First-principles data

Compound & Symmetry & System & Method & Theoretical band gap [eV] \\
\hline
Cr$_3$NbC$_4$ & Pm$\bar{3}$m, #221 & (001) in-plane biaxial strain of -3% & SCAN+rVV10 & 0.00 \\